Calculated properties

With rVV10, we obtain for Pt2Ni (I4/mmm) (remark: doubtful) a MAE (positive for easy axis) of -0.263 meV atom⁻¹ and a uniaxial magnetocrystalline anisotropy constant K_u (positive for easy axis) of -2.893 MJ/m³.